TiNbSi4 (P-1, triclinic) by MACE-MPA-0 (machine-learned potential) => isotropic aggregate V_S 4.344 km/s, Debye temperature from elastic constants 588.0 K
LuInV2O8 (I-4, tetragonal) by DFT (PBEsol) => isotropic aggregate V_S 2.771 km/s, Debye temperature from elastic constants 417.0 K
FeGa2S4 (P-42m, tetragonal) by DFT (PBEsol) (remark: not the ground state) => isotropic aggregate V_S 2.816 km/s, Debye temperature from elastic constants 342.7 K
Cd3Sn (Pm-3m, cubic) by r2SCAN meta-GGA => isotropic aggregate V_S 0.776 km/s, Debye temperature from elastic constants 92.06 K
Na2TlBiI3Br3 (P1, triclinic) by PET-OMat-S (machine-learned potential) => isotropic aggregate V_S 0.822 km/s, Debye temperature from elastic constants 80.79 K
Pt4AlGa3Ge4 (P-43m, cubic) by PET-OMat-S (machine-learned potential) => isotropic aggregate V_S 1.456 km/s, Debye temperature from elastic constants 186.7 K
CuZn3Te4 (P-43m) by r2SCAN meta-GGA => isotropic aggregate V_S 1.725 km/s, Debye temperature from elastic constants 191.2 K
InB4N5 (Imm2, orthorhombic) by r2SCAN meta-GGA => isotropic aggregate V_S 6.482 km/s, Debye temperature from elastic constants 1097 K
Cd5MgS4TeSe (Pm, monoclinic) by PET-OMAD-S (machine-learned potential) => isotropic aggregate V_S 1.796 km/s, Debye temperature from elastic constants 202.5 K
Rb2PdO2 (Cmc2_1, orthorhombic) by DFT (PBEsol) => isotropic aggregate V_S 1.743 km/s, Debye temperature from elastic constants 223.1 K
Na3AlAsP (C2/m) by PET-OMAD-S+D3(BJ) (machine-learned potential) (remark: doubtful: it relaxed to a cell whose proportions differ from the given one's by over 8%) => isotropic aggregate V_S 2.492 km/s, Debye temperature from elastic constants 298.3 K
AlGa2AsO7 (Cm, monoclinic) by DFT (PBEsol) => isotropic aggregate V_S 3.438 km/s, Debye temperature from elastic constants 512.2 K
Y3CoZn2 (P4/mmm, tetragonal) by r2SCAN meta-GGA => isotropic aggregate V_S 2.584 km/s, Debye temperature from elastic constants 306.9 K
AlGa3S6 (P1) by DFT (PBEsol) => isotropic aggregate V_S 2.704 km/s, Debye temperature from elastic constants 320.9 K
In4BiN3 (P-43m, cubic) by PET-OMAD-S (machine-learned potential) => isotropic aggregate V_S 1.774 km/s, Debye temperature from elastic constants 220.1 K
BaSr2Ca3As6 (R32, rhombohedral) by DFT (PBEsol) => isotropic aggregate V_S 2.502 km/s, Debye temperature from elastic constants 270.2 K
ZnP2 (Pna2_1, orthorhombic) by DFT-LDA => isotropic aggregate V_S 3.583 km/s, Debye temperature from elastic constants 444.9 K [experiment: ZnP2 (α, P41212): Debye temperature 465 K]
Ti6NbMo2Ni3 (Cmmm, orthorhombic) by PET-OMat-S (machine-learned potential) => isotropic aggregate V_S 2.421 km/s, Debye temperature from elastic constants 329.7 K
MgTlInZnF6 (F-43m, cubic) by PET-MAD-S 1.6 (machine-learned potential) => isotropic aggregate V_S 2.354 km/s, Debye temperature from elastic constants 327.3 K
Zr2CrZn3 (R-3m, rhombohedral) by DFT (PBEsol) => isotropic aggregate V_S 2.764 km/s, Debye temperature from elastic constants 365.0 K
Ti2Co3Cu (R-3m, rhombohedral) by DFT (PBEsol) => isotropic aggregate V_S 3.444 km/s, Debye temperature from elastic constants 499.0 K
YIn2Ga2N5 (Imm2, orthorhombic) by DFT (PBEsol) => isotropic aggregate V_S 2.684 km/s, Debye temperature from elastic constants 371.9 K
HfGeO4 (Cmmm, orthorhombic) by DFT (PBEsol) => isotropic aggregate V_S 3.794 km/s, Debye temperature from elastic constants 566.3 K
Zn2AlIn3O8 (R-3m) by SevenNet-0 (machine-learned potential) => isotropic aggregate V_S 3.037 km/s, Debye temperature from elastic constants 438.0 K